DFT results

crystal	symmetry	case	theory	coefficient of linear thermal expansion (CLTE) at room temperature from MD simulations using a DFT-corrected machine-learning potential [ppm/°C]
Pt2Ge3	Pnma, #62	temperature: 1200	PET-MAD corrected by r2SCAN, by classical dynamics at 300 K	10.9
ordered Hf0.5Zr0.5N	R-3m, #166	temperature: 1600	PET-MAD corrected by r2SCAN, by classical dynamics at 300 K	8.3
Ta3Ru5B2	P4/mbm, #127	temperature: 1600	PET-MAD corrected by r2SCAN, by classical dynamics at 300 K	6.8